compound	symmetry	functional	remark	energy of mixing ΔE_mix (reference states: Ni5In3 and Ni5Sn3, both in space group Cmmm) [meV per atom]
Ni10InSn5	Immm	GGA-PBEsol	doubtful: the cell and its end members may not have kept one structure	-2.689